{"formula": "adsorbate-free Ir (111) facet", "case": "surface Ir atom (bonded to H and 9 Ir, and to C of the adsorbate; 0.1 Å above the adsorbate-free surface's top heavy atom) beside reacted dicobalt hexacarbonyl tert-butylacetylene (split into C10H9Co2O4 (on Ir), 2 × CO (on Ir) and H (on Ir)), coverage 0.63 per nm²", "xc": "PBEsol ΔSCF on r2SCAN+rVV10 geometries", "remark": "its lab check passed, but had no case like this; other products may be lower", "binding energy of the Ir 4f7/2 photoemission line (zero at the Fermi level, calibrated using one measured line) [eV]": 60.55, "Ir 4f7/2 binding energy shift relative to the substrate peak [eV]": -0.25}